Relaxed structures from a DFT study of Ge on Si's site next to Se on Si's site in Si (Fd-3m)

They can include metastable forms and reference structures, such as a clean host or a free molecule. Learned potentials proposed many of the starting structures, and made any amorphous part.

A periodic cell (GeSeSi214, charge +1, net moment 1 μB), relaxed in HSE06:
216
Lattice="16.3327 0 0 0 0 16.3327 0 -16.3327 0" pbc="T T T"
Si 6.127 -15.651 0.682
Si 11.567 -15.651 0.681
Si 0.681 -15.65 0.681
Si 3.404 -12.929 0.681
Si 8.847 -12.929 0.68
Si 14.29 -12.928 0.681
Si 0.681 -10.205 0.683
Si 6.126 -10.208 0.68
Si 11.568 -10.208 0.68
Si 3.404 -7.487 0.679
Si 8.847 -7.487 0.68
Si 14.29 -7.488 0.682
Si 0.681 -4.766 0.68
Si 6.126 -4.765 0.679
Si 11.568 -4.765 0.681
Si 3.405 -2.042 0.68
Si 8.844 -2.042 0.683
Si 14.289 -2.042 0.681
Si 4.765 -14.29 2.041
Si 10.207 -14.289 2.041
Si 15.652 -14.289 2.039
Si 2.043 -11.568 2.041
Si 7.486 -11.569 2.041
Si 12.929 -11.568 2.041
Si 4.765 -8.848 2.04
Si 10.208 -8.847 2.041
Si 15.651 -8.848 2.041
Si 2.043 -6.128 2.038
Si 7.487 -6.126 2.04
Si 12.929 -6.126 2.041
Si 4.767 -3.403 2.038
Si 10.207 -3.404 2.041
Si 15.651 -3.405 2.038
Si 2.044 -0.679 2.038
Si 7.487 -0.68 2.041
Si 12.928 -0.68 2.039
Si 3.403 -15.653 3.4
Si 8.845 -15.651 3.4
Si 14.286 -15.647 3.396
Si 0.679 -12.928 3.4
Si 6.125 -12.93 3.402
Si 11.567 -12.928 3.401
Si 3.404 -10.209 3.401
Si 8.847 -10.208 3.402
Si 14.29 -10.206 3.4
Si 0.684 -7.491 3.397
Si 6.127 -7.488 3.4
Si 11.569 -7.486 3.402
Si 3.409 -4.77 3.394
Si 8.848 -4.765 3.401
Si 14.292 -4.764 3.4
Si 0.682 -2.042 3.393
Si 6.13 -2.045 3.397
Si 11.567 -2.04 3.4
Si 2.045 -3.406 4.745
Si 15.651 -0.679 4.747
Si 2.047 -14.288 4.76
Si 7.486 -14.29 4.762
Si 12.928 -14.289 4.761
Si 4.765 -11.569 4.762
Si 10.207 -11.568 4.763
Si 15.652 -11.564 4.758
Si 2.043 -8.85 4.76
Si 7.487 -8.848 4.762
Si 12.929 -8.847 4.762
Si 4.766 -6.127 4.761
Si 10.208 -6.126 4.762
Si 15.648 -6.134 4.754
Si 7.489 -3.403 4.76
Si 12.927 -3.408 4.76
Si 4.774 -0.676 4.754
Si 10.203 -0.681 4.758
Si 6.127 -15.653 6.124
Si 0.659 -15.64 6.109
Si 11.558 -15.647 6.114
Si 3.402 -12.928 6.125
Si 8.846 -12.929 6.123
Si 14.286 -12.919 6.114
Si 0.681 -10.208 6.122
Si 6.127 -10.209 6.123
Si 11.568 -10.207 6.123
Si 3.409 -7.494 6.118
Si 8.848 -7.487 6.123
Si 14.292 -7.488 6.124
Si 0.707 -4.789 6.099
Si 6.133 -4.77 6.118
Si 11.567 -4.763 6.125
Si 3.429 -2.068 6.099
Si 8.847 -2.042 6.122
Si 14.279 -2.02 6.109
Si 15.572 -3.502 7.386
Si 2.141 -0.601 7.386
Si 4.767 -14.288 7.48
Si 10.205 -14.288 7.485
Si 15.652 -14.269 7.476
Si 2.043 -11.565 7.484
Si 7.487 -11.568 7.484
Si 12.927 -11.566 7.485
Si 4.767 -8.85 7.485
Si 15.651 -8.851 7.484
Si 10.207 -8.848 7.484
Si 2.045 -6.143 7.482
Si 7.489 -6.128 7.485
Si 12.927 -6.128 7.48
Si 4.782 -3.406 7.482
Si 10.204 -3.404 7.484
Si 7.49 -0.679 7.484
Si 12.908 -0.681 7.476
Si 8.846 -15.65 8.846
Si 14.239 -15.6 8.795
Si 0.68 -12.92 8.848
Si 6.127 -12.928 8.848
Si 11.556 -12.917 8.844
Si 3.405 -10.208 8.846
Si 8.844 -10.205 8.846
Si 14.289 -10.207 8.846
Si 0.682 -7.495 8.846
Si 6.13 -7.491 8.843
Si 11.567 -7.488 8.848
Si 3.428 -4.789 8.821
Si 8.847 -4.766 8.846
Se 0.705 -2.066 8.822
Si 6.134 -2.042 8.846
Si 11.559 -2.041 8.848
Si 3.418 -15.64 8.868
Si 14.279 -4.779 8.868
Si 2.051 -14.269 10.208
Si 7.488 -14.289 10.208
Si 12.911 -14.272 10.214
Si 4.769 -11.564 10.208
Si 10.201 -11.562 10.21
Si 15.65 -11.563 10.21
Si 2.044 -8.851 10.209
Si 7.487 -8.848 10.209
Si 12.928 -8.849 10.208
Si 4.773 -6.134 10.212
Si 10.203 -6.13 10.208
Si 15.651 -6.141 10.209
Si 7.49 -3.405 10.209
Si 12.908 -3.412 10.208
Si 4.78 -0.679 10.209
Si 10.202 -0.679 10.21
Si 2.141 -3.502 10.288
Ge 15.509 -0.537 10.351
Si 11.564 -15.652 11.569
Si 0.732 -15.6 11.621
Si 6.131 -15.647 11.574
Si 3.413 -12.919 11.574
Si 8.846 -12.928 11.57
Si 14.291 -12.925 11.569
Si 0.681 -10.207 11.571
Si 6.127 -10.206 11.57
Si 11.567 -10.207 11.57
Si 3.403 -7.488 11.568
Si 8.845 -7.488 11.57
Si 14.286 -7.492 11.574
Si 0.659 -4.779 11.581
Si 6.127 -4.764 11.568
Si 11.558 -4.774 11.574
Si 14.239 -2.093 11.621
Si 3.418 -2.02 11.581
Si 8.846 -2.042 11.571
Si 4.767 -14.289 12.932
Si 10.206 -14.289 12.932
Si 15.646 -14.272 12.949
Si 2.042 -11.566 12.933
Si 7.486 -11.568 12.931
Si 12.928 -11.567 12.932
Si 4.765 -8.847 12.931
Si 10.207 -8.847 12.931
Si 15.652 -8.849 12.932
Si 2.047 -6.128 12.933
Si 7.486 -6.126 12.931
Si 12.928 -6.128 12.932
Si 4.767 -3.408 12.933
Si 10.205 -3.403 12.933
Si 7.488 -0.68 12.932
Si 12.911 -0.674 12.949
Si 15.652 -3.412 12.952
Si 2.051 -0.681 12.952
Si 8.846 -15.651 14.293
Si 14.291 -15.652 14.296
Si 3.413 -15.647 14.302
Si 0.683 -12.917 14.304
Si 6.126 -12.928 14.293
Si 11.569 -12.93 14.291
Si 3.404 -10.207 14.292
Si 8.847 -10.208 14.292
Si 14.29 -10.207 14.293
Si 0.679 -7.488 14.293
Si 6.125 -7.486 14.291
Si 11.567 -7.487 14.293
Si 3.402 -4.763 14.293
Si 8.846 -4.765 14.292
Si 14.286 -4.774 14.302
Si 0.68 -2.041 14.301
Si 6.127 -2.04 14.293
Si 11.556 -2.044 14.304
Si 2.042 -14.288 15.655
Si 7.486 -14.289 15.653
Si 12.928 -14.289 15.654
Si 4.764 -11.568 15.653
Si 10.208 -11.569 15.652
Si 15.65 -11.562 15.659
Si 2.043 -8.848 15.653
Si 7.486 -8.847 15.652
Si 12.929 -8.847 15.653
Si 4.765 -6.126 15.652
Si 10.207 -6.125 15.653
Si 15.652 -6.13 15.657
Si 2.043 -3.404 15.656
Si 7.487 -3.404 15.653
Si 12.927 -3.403 15.655
Si 4.769 -0.681 15.657
Si 10.2 -0.679 15.659
Si 15.65 -0.679 15.658

A periodic cell (GeSeSi214, charge +2), relaxed in HSE06:
216
Lattice="16.3327 0 0 0 0 16.3327 0 -16.3327 0" pbc="T T T"
Si 11.544 -15.651 0.682
Si 6.131 -15.649 0.683
Si 3.406 -12.926 0.692
Si 8.844 -12.927 0.681
Si 14.29 -12.905 0.682
Si 0.683 -10.202 0.684
Si 6.124 -10.209 0.683
Si 11.566 -10.205 0.681
Si 3.405 -7.49 0.682
Si 8.848 -7.485 0.683
Si 14.288 -7.493 0.683
Si 0.679 -4.796 0.69
Si 6.129 -4.766 0.682
Si 11.565 -4.767 0.692
Si 3.435 -2.04 0.69
Si 8.841 -2.044 0.684
Si 0.755 -15.565 0.768
Si 14.203 -2.116 0.768
Si 4.77 -14.291 2.042
Si 2.042 -11.562 2.043
Si 7.485 -11.567 2.043
Si 4.766 -8.848 2.044
Si 10.206 -8.846 2.043
Si 15.652 -8.847 2.045
Si 7.487 -6.127 2.044
Si 12.93 -6.131 2.042
Si 10.201 -3.403 2.043
Si 7.486 -0.68 2.045
Si 10.199 -14.282 2.05
Si 15.618 -14.266 2.066
Si 12.921 -11.559 2.05
Si 2.05 -6.139 2.055
Si 4.778 -3.411 2.055
Si 15.684 -3.418 2.06
Si 2.057 -0.712 2.06
Si 12.905 -0.647 2.066
Si 8.844 -15.651 3.406
Si 14.29 -15.651 3.428
Si 3.406 -15.64 3.407
Si 0.692 -12.922 3.411
Si 6.127 -12.927 3.405
Si 11.565 -12.926 3.406
Si 3.406 -10.206 3.406
Si 8.846 -10.207 3.404
Si 14.29 -10.205 3.406
Si 0.68 -7.492 3.409
Si 6.126 -7.487 3.404
Si 11.566 -7.488 3.405
Si 3.406 -4.767 3.407
Si 8.845 -4.767 3.406
Si 14.279 -4.767 3.407
Si 11.561 -2.053 3.411
Si 0.681 -2.042 3.427
Si 6.131 -2.041 3.409
Si 2.042 -14.29 4.77
Si 7.485 -14.289 4.766
Si 12.921 -14.282 4.773
Si 4.765 -11.568 4.765
Si 10.205 -11.566 4.767
Si 15.648 -11.567 4.766
Si 2.043 -8.849 4.767
Si 7.486 -8.847 4.765
Si 12.928 -8.846 4.766
Si 4.767 -6.128 4.767
Si 10.207 -6.126 4.765
Si 15.656 -6.125 4.764
Si 2.049 -3.41 4.772
Si 7.488 -3.404 4.767
Si 12.929 -3.403 4.77
Si 4.764 -0.684 4.764
Si 10.206 -0.676 4.766
Si 15.651 -0.68 4.78
Si 11.566 -15.651 6.128
Si 0.683 -15.649 6.131
Si 6.124 -15.65 6.124
Si 3.406 -12.927 6.126
Si 8.846 -12.928 6.126
Si 14.29 -12.927 6.128
Si 0.682 -10.208 6.124
Si 6.126 -10.207 6.125
Si 11.567 -10.207 6.126
Si 3.405 -7.487 6.126
Si 8.846 -7.487 6.125
Si 14.289 -7.485 6.124
Si 0.681 -4.767 6.127
Si 6.126 -4.766 6.126
Si 11.566 -4.767 6.126
Si 3.406 -2.042 6.127
Si 8.847 -2.043 6.124
Si 14.288 -2.044 6.131
Si 4.766 -14.289 7.485
Si 10.206 -14.289 7.486
Si 15.652 -14.287 7.485
Si 2.043 -11.565 7.484
Si 7.486 -11.568 7.486
Si 12.928 -11.567 7.486
Si 4.765 -8.847 7.486
Si 10.206 -8.847 7.486
Si 15.651 -8.849 7.484
Si 2.043 -6.127 7.485
Si 7.486 -6.126 7.486
Si 12.928 -6.127 7.485
Si 4.766 -3.404 7.485
Si 10.204 -3.404 7.484
Si 15.652 -3.406 7.485
Si 2.045 -0.68 7.485
Si 7.488 -0.68 7.484
Si 12.926 -0.68 7.485
Si 3.406 -15.651 8.843
Si 8.848 -15.65 8.847
Si 14.288 -15.649 8.84
Si 0.68 -12.924 8.84
Si 6.126 -12.928 8.845
Si 11.566 -12.927 8.845
Si 3.405 -10.207 8.845
Si 8.846 -10.207 8.846
Si 14.289 -10.209 8.847
Si 0.683 -7.49 8.842
Si 6.126 -7.487 8.846
Si 11.567 -7.487 8.845
Si 3.406 -4.767 8.843
Si 8.846 -4.766 8.845
Si 14.29 -4.766 8.843
Si 0.683 -2.044 8.838
Si 6.129 -2.044 8.842
Si 11.563 -2.041 8.841
Si 2.05 -14.277 10.194
Si 7.487 -14.289 10.205
Si 12.93 -14.291 10.202
Si 4.767 -11.566 10.205
Si 10.207 -11.568 10.206
Si 15.655 -11.569 10.207
Si 2.043 -8.848 10.205
Si 7.486 -8.847 10.206
Si 12.928 -8.848 10.205
Si 4.765 -6.126 10.206
Si 10.205 -6.128 10.205
Si 15.647 -6.134 10.199
Si 2.042 -3.403 10.199
Si 7.487 -3.404 10.205
Si 12.916 -3.411 10.194
Si 4.773 -0.675 10.199
Si 10.207 -0.684 10.207
Si 15.653 -0.681 10.19
Si 0.679 -15.643 11.536
Si 14.282 -2.04 11.537
Si 6.129 -15.651 11.566
Si 11.565 -15.64 11.565
Si 3.406 -12.925 11.565
Si 8.845 -12.927 11.566
Si 14.279 -12.926 11.565
Si 0.681 -10.205 11.566
Si 6.126 -10.207 11.567
Si 11.566 -10.206 11.566
Si 3.406 -7.489 11.565
Si 8.846 -7.487 11.567
Si 14.29 -7.49 11.566
Si 0.693 -4.781 11.552
Si 6.128 -4.767 11.565
Si 11.564 -4.767 11.565
Si 3.419 -2.054 11.552
Si 8.844 -2.042 11.566
Si 4.778 -14.277 12.922
Si 10.201 -14.29 12.93
Si 15.684 -14.273 12.915
Si 2.049 -11.56 12.922
Si 7.488 -11.565 12.928
Si 12.929 -11.562 12.93
Si 4.767 -8.848 12.928
Si 10.204 -8.849 12.928
Si 15.652 -8.848 12.926
Si 2.042 -6.134 12.929
Si 7.487 -6.127 12.928
Si 12.916 -6.139 12.922
Si 15.588 -3.454 12.878
Si 4.773 -3.403 12.929
Si 10.199 -3.41 12.922
Si 7.487 -0.68 12.926
Si 12.912 -0.712 12.915
Si 2.093 -0.616 12.878
Si 14.204 -15.565 14.217
Ge 0.804 -2.165 14.168
Si 3.435 -15.643 14.293
Si 8.841 -15.649 14.289
Si 0.681 -12.905 14.291
Si 6.131 -12.924 14.291
Si 11.561 -12.922 14.28
Si 3.406 -10.205 14.291
Si 8.848 -10.208 14.289
Si 14.288 -10.202 14.289
Si 0.683 -7.494 14.288
Si 6.129 -7.49 14.289
Si 11.563 -7.492 14.291
Si 3.42 -4.781 14.278
Si 8.844 -4.767 14.291
Si 14.282 -4.796 14.293
Si 6.133 -2.044 14.288
Si 11.544 -2.042 14.291
Si 2.057 -14.273 15.621
Si 4.764 -11.569 15.649
Si 10.207 -6.125 15.649
Si 12.912 -3.418 15.621
Si 7.486 -14.287 15.652
Si 12.905 -14.266 15.686
Si 10.206 -11.567 15.657
Si 15.651 -11.553 15.653
Si 2.045 -8.848 15.653
Si 7.488 -8.849 15.653
Si 12.926 -8.847 15.652
Si 4.773 -6.134 15.658
Si 15.653 -6.143 15.651
Si 2.093 -3.454 15.716
Si 7.487 -3.406 15.653
Si 4.782 -0.681 15.651
Si 10.192 -0.68 15.653
Se 15.629 -0.657 15.676

A periodic cell (GeSeSi214, charge +2), relaxed in HSE06:
216
Lattice="16.3327 0 0 0 0 16.3327 0 -16.3327 0" pbc="T T T"
Si 6.128 -15.65 0.682
Si 11.566 -15.65 0.681
Si 0.681 -15.648 0.681
Si 3.405 -12.927 0.681
Si 8.847 -12.928 0.68
Si 14.29 -12.927 0.681
Si 0.681 -10.205 0.682
Si 6.126 -10.208 0.68
Si 11.567 -10.208 0.68
Si 3.405 -7.488 0.679
Si 8.847 -7.487 0.68
Si 14.289 -7.489 0.682
Si 0.681 -4.767 0.681
Si 6.127 -4.765 0.679
Si 11.567 -4.766 0.681
Si 3.406 -2.042 0.68
Si 8.845 -2.042 0.682
Si 14.288 -2.042 0.681
Si 4.767 -14.288 2.039
Si 10.206 -14.289 2.04
Si 15.652 -14.288 2.039
Si 2.044 -11.569 2.042
Si 7.487 -11.568 2.04
Si 12.928 -11.567 2.04
Si 4.765 -8.848 2.04
Si 10.207 -8.847 2.04
Si 15.651 -8.846 2.042
Si 2.042 -6.128 2.038
Si 7.487 -6.126 2.04
Si 12.927 -6.128 2.039
Si 4.767 -3.403 2.038
Si 10.208 -3.405 2.042
Si 15.65 -3.405 2.035
Si 2.045 -0.678 2.035
Si 7.485 -0.679 2.042
Si 12.927 -0.68 2.039
Si 3.404 -15.652 3.396
Si 8.845 -15.65 3.399
Si 14.283 -15.644 3.393
Si 0.677 -12.929 3.402
Si 6.126 -12.928 3.401
Si 11.566 -12.926 3.399
Si 3.405 -10.208 3.4
Si 8.847 -10.208 3.401
Si 14.289 -10.206 3.399
Si 0.685 -7.488 3.4
Si 6.128 -7.489 3.399
Si 11.567 -7.487 3.401
Si 3.411 -4.772 3.393
Si 8.848 -4.765 3.4
Si 14.291 -4.765 3.396
Si 0.681 -2.042 3.386
Si 6.127 -2.046 3.4
Si 11.568 -2.038 3.402
Si 2.043 -3.404 4.738
Si 15.652 -0.68 4.738
Si 2.054 -14.287 4.759
Si 7.488 -14.288 4.76
Si 12.926 -14.287 4.758
Si 4.767 -11.567 4.76
Si 10.207 -11.567 4.762
Si 15.653 -11.562 4.757
Si 2.042 -8.85 4.76
Si 7.487 -8.848 4.762
Si 12.927 -8.848 4.76
Si 4.767 -6.128 4.76
Si 10.206 -6.127 4.76
Si 15.641 -6.133 4.755
Si 7.489 -3.403 4.76
Si 12.926 -3.414 4.759
Si 4.772 -0.669 4.755
Si 10.202 -0.68 4.757
Si 6.131 -15.652 6.123
Si 0.649 -15.637 6.106
Si 11.555 -15.644 6.11
Si 3.403 -12.924 6.124
Si 8.846 -12.927 6.122
Si 14.283 -12.916 6.11
Si 0.681 -10.207 6.121
Si 6.127 -10.208 6.122
Si 11.567 -10.207 6.122
Si 3.411 -7.495 6.116
Si 8.848 -7.488 6.122
Si 14.291 -7.492 6.123
Si 0.714 -4.788 6.1
Si 6.134 -4.772 6.116
Si 11.563 -4.764 6.124
Si 3.428 -2.075 6.099
Si 8.847 -2.041 6.121
Si 14.276 -2.01 6.106
Si 15.578 -3.49 7.398
Si 2.129 -0.606 7.398
Si 4.768 -14.287 7.473
Si 10.204 -14.288 7.484
Si 15.654 -14.258 7.476
Si 2.045 -11.562 7.482
Si 7.485 -11.569 7.483
Si 12.927 -11.565 7.484
Si 15.65 -8.853 7.482
Si 4.767 -8.85 7.485
Si 10.208 -8.846 7.483
Si 2.043 -6.15 7.484
Si 7.489 -6.128 7.485
Si 12.926 -6.129 7.473
Si 4.789 -3.404 7.484
Si 10.201 -3.405 7.482
Si 7.492 -0.678 7.482
Si 12.898 -0.682 7.476
Si 8.846 -15.648 8.846
Si 14.239 -15.6 8.782
Si 0.68 -12.912 8.847
Si 6.125 -12.929 8.85
Si 11.56 -12.921 8.841
Si 3.406 -10.207 8.846
Si 8.845 -10.205 8.845
Si 14.287 -10.207 8.846
Si 0.681 -7.502 8.846
Si 6.127 -7.488 8.842
Si 11.569 -7.486 8.85
Si 3.427 -4.788 8.813
Si 8.847 -4.767 8.846
Se 0.704 -2.065 8.823
Si 6.141 -2.042 8.846
Si 11.551 -2.041 8.847
Si 3.421 -15.637 8.878
Si 14.276 -4.781 8.878
Si 2.051 -14.258 10.206
Si 7.488 -14.288 10.208
Si 12.913 -14.274 10.22
Si 4.77 -11.562 10.207
Si 10.203 -11.564 10.21
Si 15.649 -11.56 10.21
Si 2.045 -8.853 10.21
Si 7.485 -8.846 10.209
Si 12.927 -8.849 10.208
Si 4.772 -6.133 10.219
Si 10.202 -6.131 10.207
Si 15.652 -6.149 10.208
Si 7.492 -3.406 10.21
Si 12.898 -3.412 10.206
Si 4.788 -0.68 10.207
Si 10.199 -0.677 10.21
Si 2.129 -3.49 10.281
Ge 15.528 -0.556 10.332
Si 11.56 -15.651 11.569
Si 0.745 -15.6 11.62
Si 6.134 -15.644 11.576
Si 3.417 -12.916 11.577
Si 8.846 -12.927 11.57
Si 14.29 -12.921 11.569
Si 0.681 -10.207 11.572
Si 6.128 -10.206 11.57
Si 11.566 -10.207 11.57
Si 3.404 -7.492 11.569
Si 8.845 -7.489 11.57
Si 14.283 -7.494 11.576
Si 0.649 -4.781 11.584
Si 6.131 -4.765 11.569
Si 11.555 -4.777 11.577
Si 14.239 -2.105 11.621
Si 3.42 -2.01 11.583
Si 8.846 -2.042 11.572
Si 4.768 -14.287 12.933
Si 10.205 -14.287 12.933
Si 15.639 -14.274 12.947
Si 2.043 -11.565 12.932
Si 7.487 -11.567 12.932
Si 12.926 -11.565 12.933
Si 4.767 -8.848 12.933
Si 10.206 -8.848 12.932
Si 15.652 -8.849 12.933
Si 2.054 -6.129 12.933
Si 7.488 -6.128 12.933
Si 12.927 -6.129 12.933
Si 4.768 -3.414 12.933
Si 10.204 -3.403 12.932
Si 7.488 -0.68 12.932
Si 12.913 -0.667 12.947
Si 15.654 -3.412 12.962
Si 2.051 -0.682 12.962
Si 8.846 -15.65 14.293
Si 14.291 -15.651 14.3
Si 3.417 -15.644 14.305
Si 0.686 -12.921 14.3
Si 6.128 -12.927 14.294
Si 11.567 -12.928 14.292
Si 3.405 -10.207 14.293
Si 8.847 -10.208 14.292
Si 14.29 -10.207 14.294
Si 0.677 -7.486 14.291
Si 6.126 -7.487 14.292
Si 11.566 -7.489 14.294
Si 3.403 -4.764 14.296
Si 8.846 -4.766 14.293
Si 14.283 -4.777 14.305
Si 0.68 -2.041 14.309
Si 6.125 -2.038 14.291
Si 11.56 -2.047 14.3
Si 2.043 -14.288 15.656
Si 7.487 -14.289 15.653
Si 12.927 -14.287 15.655
Si 4.765 -11.567 15.653
Si 10.207 -11.568 15.653
Si 15.65 -11.564 15.656
Si 2.044 -8.846 15.651
Si 7.487 -8.847 15.653
Si 12.928 -8.848 15.653
Si 4.767 -6.127 15.654
Si 10.207 -6.126 15.653
Si 15.653 -6.131 15.658
Si 2.045 -3.405 15.658
Si 7.485 -3.405 15.651
Si 12.927 -3.403 15.656
Si 4.77 -0.681 15.658
Si 10.204 -0.678 15.656
Si 15.65 -0.677 15.66

A periodic cell (GeSeSi214), relaxed in HSE06:
216
Lattice="16.3327 0 0 0 0 16.3327 0 -16.3327 0" pbc="T T T"
Si 0.681 -15.651 0.681
Si 6.126 -15.651 0.682
Si 11.568 -15.651 0.681
Si 3.403 -12.929 0.681
Si 8.847 -12.929 0.68
Si 14.291 -12.928 0.681
Si 0.681 -10.205 0.683
Si 6.125 -10.208 0.68
Si 11.569 -10.208 0.68
Si 3.403 -7.486 0.678
Si 8.847 -7.486 0.68
Si 14.291 -7.487 0.682
Si 0.681 -4.764 0.68
Si 6.126 -4.764 0.678
Si 11.568 -4.764 0.681
Si 3.403 -2.041 0.68
Si 8.844 -2.042 0.683
Si 14.29 -2.042 0.681
Si 4.763 -14.291 2.042
Si 10.207 -14.29 2.041
Si 15.652 -14.289 2.039
Si 2.042 -11.567 2.039
Si 7.485 -11.569 2.042
Si 12.929 -11.568 2.041
Si 4.764 -8.847 2.041
Si 10.208 -8.846 2.042
Si 15.652 -8.848 2.039
Si 2.042 -6.127 2.038
Si 7.486 -6.125 2.041
Si 12.931 -6.124 2.042
Si 4.766 -3.403 2.038
Si 10.206 -3.403 2.039
Si 15.652 -3.403 2.04
Si 2.043 -0.68 2.04
Si 7.488 -0.68 2.039
Si 12.928 -0.68 2.039
Si 3.401 -15.654 3.404
Si 8.845 -15.651 3.401
Si 14.288 -15.649 3.397
Si 0.68 -12.926 3.398
Si 6.124 -12.931 3.403
Si 11.568 -12.928 3.402
Si 3.403 -10.209 3.401
Si 8.847 -10.208 3.402
Si 14.291 -10.205 3.401
Si 0.683 -7.492 3.395
Si 6.126 -7.487 3.401
Si 11.57 -7.485 3.403
Si 3.407 -4.768 3.395
Si 8.849 -4.764 3.401
Si 14.293 -4.762 3.403
Si 0.681 -2.042 3.399
Si 6.132 -2.043 3.395
Si 11.565 -2.041 3.398
Si 2.042 -14.289 4.761
Si 7.485 -14.291 4.764
Si 12.93 -14.29 4.762
Si 4.763 -11.57 4.764
Si 10.208 -11.568 4.763
Si 15.652 -11.564 4.759
Si 2.042 -8.85 4.761
Si 7.486 -8.847 4.763
Si 12.931 -8.845 4.764
Si 4.765 -6.125 4.762
Si 10.209 -6.124 4.764
Si 15.652 -6.133 4.755
Si 2.047 -3.408 4.753
Si 7.489 -3.403 4.761
Si 12.928 -3.403 4.761
Si 4.772 -0.68 4.755
Si 10.203 -0.68 4.759
Si 15.65 -0.678 4.755
Si 6.123 -15.654 6.126
Si 0.666 -15.641 6.11
Si 11.56 -15.649 6.116
Si 3.401 -12.932 6.126
Si 8.846 -12.929 6.124
Si 14.288 -12.921 6.116
Si 0.681 -10.208 6.124
Si 6.126 -10.209 6.124
Si 11.568 -10.206 6.124
Si 3.407 -7.493 6.12
Si 8.849 -7.486 6.124
Si 14.293 -7.484 6.126
Si 0.7 -4.787 6.101
Si 6.132 -4.768 6.12
Si 11.571 -4.761 6.126
Si 3.426 -2.061 6.101
Si 8.847 -2.041 6.124
Si 14.281 -2.027 6.111
Si 15.562 -3.511 7.377
Si 2.15 -0.59 7.377
Si 4.766 -14.288 7.485
Si 10.205 -14.288 7.485
Si 15.651 -14.277 7.474
Si 2.042 -11.567 7.485
Si 7.488 -11.567 7.485
Si 12.928 -11.565 7.485
Si 4.767 -8.85 7.485
Si 10.206 -8.848 7.485
Si 15.652 -8.848 7.484
Si 2.047 -6.135 7.48
Si 7.489 -6.127 7.485
Si 12.928 -6.127 7.485
Si 4.774 -3.408 7.48
Si 10.207 -3.403 7.485
Si 7.487 -0.68 7.485
Si 12.916 -0.679 7.474
Si 8.846 -15.651 8.846
Si 14.241 -15.602 8.802
Si 0.68 -12.926 8.847
Si 6.129 -12.926 8.847
Si 11.554 -12.915 8.845
Si 3.403 -10.208 8.846
Si 8.844 -10.205 8.846
Si 14.29 -10.207 8.846
Si 0.681 -7.489 8.846
Si 6.132 -7.492 8.844
Si 11.565 -7.49 8.847
Si 3.426 -4.787 8.827
Si 8.847 -4.764 8.846
Se 0.704 -2.065 8.823
Si 6.128 -2.042 8.846
Si 11.565 -2.04 8.847
Si 3.417 -15.641 8.861
Si 14.28 -4.777 8.861
Si 2.053 -14.277 10.209
Si 7.488 -14.289 10.208
Si 12.913 -14.274 10.208
Si 4.768 -11.564 10.207
Si 10.199 -11.56 10.209
Si 15.651 -11.565 10.208
Si 2.043 -8.848 10.208
Si 7.488 -8.848 10.208
Si 12.928 -8.849 10.208
Si 4.772 -6.133 10.207
Si 10.203 -6.129 10.207
Si 15.65 -6.133 10.21
Si 7.487 -3.403 10.208
Si 12.916 -3.414 10.209
Si 4.772 -0.678 10.21
Si 10.205 -0.679 10.208
Si 2.15 -3.511 10.297
Ge 15.498 -0.526 10.362
Si 11.569 -15.654 11.567
Si 0.725 -15.602 11.618
Si 6.13 -15.649 11.571
Si 3.411 -12.921 11.572
Si 8.846 -12.928 11.569
Si 14.293 -12.929 11.567
Si 0.681 -10.207 11.569
Si 6.126 -10.205 11.569
Si 11.568 -10.207 11.569
Si 3.402 -7.484 11.566
Si 8.845 -7.487 11.569
Si 14.288 -7.49 11.571
Si 0.666 -4.777 11.579
Si 6.124 -4.762 11.566
Si 11.56 -4.771 11.572
Si 14.241 -2.086 11.618
Si 3.416 -2.027 11.579
Si 8.846 -2.042 11.569
Si 4.765 -14.29 12.93
Si 10.208 -14.291 12.929
Si 15.651 -14.274 12.947
Si 2.042 -11.565 12.932
Si 7.486 -11.568 12.931
Si 12.931 -11.568 12.929
Si 4.763 -8.845 12.929
Si 10.207 -8.846 12.931
Si 15.652 -8.849 12.932
Si 2.042 -6.127 12.932
Si 7.485 -6.124 12.929
Si 12.93 -6.126 12.93
Si 4.766 -3.403 12.932
Si 10.205 -3.403 12.932
Si 15.651 -3.414 12.944
Si 2.053 -0.679 12.944
Si 7.488 -0.68 12.932
Si 12.913 -0.68 12.947
Si 8.846 -15.651 14.292
Si 14.293 -15.654 14.291
Si 3.411 -15.649 14.3
Si 0.682 -12.915 14.306
Si 6.125 -12.928 14.292
Si 11.57 -12.931 14.29
Si 3.403 -10.206 14.291
Si 8.847 -10.208 14.291
Si 14.291 -10.207 14.292
Si 0.68 -7.49 14.295
Si 6.124 -7.485 14.29
Si 11.568 -7.486 14.292
Si 3.401 -4.761 14.289
Si 8.846 -4.764 14.291
Si 14.288 -4.771 14.3
Si 0.68 -2.04 14.295
Si 6.129 -2.041 14.295
Si 11.554 -2.042 14.306
Si 2.042 -14.288 15.655
Si 7.486 -14.29 15.652
Si 12.931 -14.291 15.652
Si 4.764 -11.568 15.652
Si 10.208 -11.569 15.651
Si 15.651 -11.56 15.66
Si 2.042 -8.848 15.653
Si 7.485 -8.846 15.651
Si 12.929 -8.846 15.652
Si 4.763 -6.124 15.65
Si 10.208 -6.124 15.652
Si 15.652 -6.129 15.657
Si 2.042 -3.403 15.653
Si 7.488 -3.402 15.653
Si 12.928 -3.403 15.655
Si 4.768 -0.68 15.657
Si 10.199 -0.679 15.66
Si 15.651 -0.679 15.655
